RPBE//rev-vdW-DF2 gives the reaction Ru(EtCp)2* → Ru(EtCp)* + (EtCp)* on Ru(0001) precovered with 7.5 NH per nm² (1.59 nm² cell) (remark: a lower path, on which other bonds change too, may exist; the path may rise further; only an estimate, as no saddle converged) an energy of the transition state relative to the gas-phase reactant of 3.88 eV. r2SCAN+rVV10//rev-vdW-DF2 predicts that the reaction Mo((CH3)3CN)2(N(CH3)2)2* → Mo((CH3)3CN)2(N(CH3)2)* + N(CH3)2* on Mo(110) precovered with 9.1 NH per nm² (1.75 nm² cell) (remark: the same calculation in rev-vdW-DF2 missed its lab check on clean surfaces' barriers; the layer rearranges into a higher form than its reference, and a lower one may exist) has an energy of the transition state relative to the gas-phase reactant of -0.81 eV.